DFT results

Crystal, Space group, Case, Theory, Remark, Substitution energy [eV]
CaSeO4 (calcium selenate), Cmce, "F replacing O (site 1 of 3), 1/16 substitution", hybrid DFT (HSE06), -, -0.5
ZnCoSr3O6, R-3c, "Ga replacing Zn, 1/4 substitution", DFT-PBEsol, -, -1.7
6R-tantalum disulfide, -, "Fe replacing Ta (site 1 of 2), 1/8 substitution", TM, doubtful: it includes the strain energy of another functional's geometry, 1.9
Ni4Pd4Pt, I4/mmm, "Au replacing Ni, 1/12 substitution", DFT-PBEsol, -, 0.2
TaO2 (tantalum dioxide), I41/a, "Sc replacing Ta, 1/8 substitution", hybrid DFT (HSE06), doubtful: it includes the strain energy of another functional's geometry, -2.7
Nb2Ni2GeSi, P4mm, "Mo substituting for Nb (next to 4 Ge, 4 Nb, 4 Ni and 1 Si), 1 in 8", vdW-DF-cx, doubtful: it includes the strain energy of another functional's geometry, 0.8
D022 InPd3, -, "Ag replacing Pd (site 1 of 2), 1/24 substitution", hybrid DFT (HSE06), -, 0.3
NiCoCa2N2, P42/mnm, "P replacing N, 1/8 substitution", DFT (r2SCAN), doubtful, 1.7
ordered Si0.5Sn0.5, P1, "Sb replacing Sn (next to 2 Si and 2 Sn), 1/16 substitution", DFT (r2SCAN), -, 0.4
InZnAgPd, F-43m, "Al replacing Zn, 1/8 substitution", DFT-PBEsol, doubtful, -0.3
Rh3MnLa2Sb4, C222, "Ag replacing Rh (5-fold site), 1/9 substitution", DFT-PBEsol, -, 1.3
PtMo2C, P-3m1, "N replacing C, 1/9 substitution", SOGGA, doubtful: it includes the strain energy of another functional's geometry, -0.6
SnGa2MgAs4, I-42m, "Al replacing Ga, 1/8 substitution", PET-OMat-S (machine-learned potential), -, -0.3
V4CaO10, Pm, "Zr replacing vanadium (site 1 of 4), 1/8 substitution", BEEF-vdW, doubtful: it includes the strain energy of another functional's geometry, -1.9
Cu2ZnGeTe4, I-4, "Si substituting for Te, 1 in 16", DFT (LDA), doubtful: it includes the strain energy of another functional's geometry, 1.5
AlB2-type HfB2, P6/mmm, "Mo substituting for Hf, 1 in 8", MS-PBEl, doubtful: it includes the strain energy of another functional's geometry, 2.3
TiCoScSi2, C2/m, "Mn replacing Co, 1/6 substitution", DFT-PBEsol, -, 0.7
ordered GaSe0.625S0.375, P3m1, "Sn replacing Ga (site 2 of 8), 1/24 substitution", r2SCAN+D3(BJ), -, 1.8
Bi2FeO6, P42/mnm, "Si replacing Bi, 1/8 substitution", hybrid DFT (HSE06), doubtful: it includes the strain energy of another functional's geometry, -3.8
TiPt9Pd2, P4/mmm, "In substituting for Pd, 1 in 4", hybrid DFT (HSE06), -, -1.7
InGa2Al2Sb5, Cm, "Pb substituting for Ga (site 1 of 2), 1 in 6", hybrid DFT (HSE06), doubtful: it includes the strain energy of another functional's geometry, 1.4
ScLaC, Pmmn, "Y replacing La, 1/12 substitution", SevenNet-l3i5 (machine-learned potential), doubtful: it relaxed to a cell whose proportions differ from the given one's by over 8%, 0.0
Zr4C2TeSe, P-6m2, "Hf substituting for Zr (site 1 of 2), 1 in 16", DFT (r2SCAN), -, 0.2
chalcopyrite magnesium germanium phosphide, -, "Cu replacing Mg, 1/10 substitution", r2SCAN+D3(BJ)-ATM, -, 1.8
ZnHf3O, Cmcm, "Ni replacing Zn, 1/6 substitution", hybrid DFT (HSE06), -, -0.4
NiPt2Y3, P21/m, "Sc replacing Y (next to 1 Ni and 6 Pt), 1/12 substitution", DFT (r2SCAN), -, 0.2
Zr2FePtSb2, I-42d, "Mn substituting for Fe, 1 in 4", DFT (r2SCAN), doubtful, 0.5
stannite ZnCu2SiTe4, -, "Sb replacing Cu, 1/8 substitution", PET-OMAD-S (machine-learned potential), -, 2.4
Mo4TaSe10, P1, "Sb replacing Mo (site 3 of 4), 1/8 substitution", r2SCAN+D3(BJ), doubtful: it includes the strain energy of another functional's geometry, 3.6
KGeCl3, P21/m, "In substituting for Ge, 1 in 6", DFT (r2SCAN), -, -0.1
L12 PtFe3, -, "Ga replacing Fe, 1/24 substitution", DFT-PBEsol, -, -1.0
MgP2, Cmce, "Pb replacing P (3-fold site), 1/48 substitution", PBEsol+D3(BJ), doubtful: it includes the strain energy of another functional's geometry, 2.3